First-principles data

At the HSE06 level, the arsenic vacancy (V_As) close to the interface of indium-terminated InAs(001) with Al₂O₃ (2.0 Å deep in InAs, measured from interface 1 (upper cation-terminated (001) face of InAs against Al₂O₃), 4 In neighbours) (remark: one site in one model; one charge is only metastable; a nearby site is lower; a lower state of another sort isn't counted; includes a wider rearrangement of the stack; the defect moves or rebonds away from this site; not converged with the cell's size; a charge may be bound only by the small cell; this method missed its lab check) shows a vertical CTL from q = 0 to q = +1 with respect to the InAs VBM of 0.90 eV, a Franck-Condon relaxation energy in charge state +1 after the vertical transition from 0 of 0.21 eV and a 1D configuration coordinate offset ΔQ, charge states +1/0 of 4.0 amu^½ Å.